First-principles data

* monoclinic ZnSnF₆ (Pm, no. 6), (100)-plane biaxial strain: +2%, cell clamped out of plane: revPBE+D3 computed direct gap Eg,dir 1.527 eV
* cubic YGa₃ (Pm-3m, no. 221): GGA-PBEsol formation energy per atom -0.6 eV atom⁻¹
* rhombohedral InGaNAs (R3m, no. 160), (11-20)-plane biaxial strain: +2%, cell clamped out of plane: GGA-PBEsol computed electronic band gap 0.0 eV
* γ′-Fe₄C: SevenNet-l3i5 (machine-learned potential) average volume per atom 11 Å³ per atom